formula & symmetry & system & method & result \\
\hline
GeSi7 & R3m, no. 160 & ε_biax = -0.75% in the (0001) plane & PBEsol & lattice parameter a 3.834 Å; lattice constant c 37.94 Å; theoretical density 2.778 g/cc; average nearest-neighbor distance ⟨dNN⟩ 2.350 Å; minimum distance from Ge to its nearest neighbors 2.366 Å; d_max from Ge to its first coordination shell 2.397 Å \\
Al3In2GaSe6Te3 & - & sheet & HSE06 & calculated smallest valence-to-conduction band gap at the same k-point 1.805 eV \\